Formula  Case  Method  Remark  Share of sites whose stable charge is +2 [%]  Share of sites whose stable charge is 0 [%]
an O vacancy in amorphous In-Ti oxide (In:Ti = 5:1)  19 sampled sites that can trap electrons, Fermi level at the conduction band minimum  HSE06 hybrid DFT  a learned potential made the glass; not checked against measurements; single trapped electrons weren't searched, and may be lower in hybrids  89  11
O-site vacancy in amorphous quaternary In–Hf–Zn–O, In:Hf:Zn = 3:1:2  sample size 23 (sites that can act as electron traps), Fermi level at E_C  r2SCAN meta-GGA  a learned potential made the glass; not checked against measurements  91  9